Simulation summary

[r2SCAN] Hf2Ta2Al3 (P6/mmm): enthalpy of formation = -0.4 eV per atom
[r2SCAN] MnIr5 (P2/m): enthalpy of formation = -0.2 eV per atom
[r²SCAN+rVV10] Hg2Nb2O7 (Fd-3m): enthalpy of formation = -2.1 eV per atom
[rev-vdW-DF2] Ge3SeS2 (P3m1, #156): enthalpy of formation = -0.3 eV per atom
[r2SCAN] Co12Al36Cl (Cm, #8), NM calculation: enthalpy of formation = -0.3 eV per atom
[r²SCAN+U+rVV10] Ca2NiTeO6 (P2_1/c, #14): enthalpy of formation = -2.3 eV per atom
[r2SCAN] AlSiTe3 (P-31m): enthalpy of formation = -0.3 eV per atom
[r²SCAN+U+rVV10] Mg7Sb10O18Br8 (P-1, #2): enthalpy of formation = -1.8 eV per atom
[r2SCAN] BaMgO2 (Cmcm, #63): enthalpy of formation = -2.8 eV per atom
[HSEsol] Sc7In8VSe16 (C2/m): enthalpy of formation = -1.3 eV per atom
[r²SCAN+rVV10] CdIn2GeAs4 (I-4): enthalpy of formation = -0.2 eV per atom
[HSE06] TaNb2O6 (P42/mnm): enthalpy of formation = -2.7 eV per atom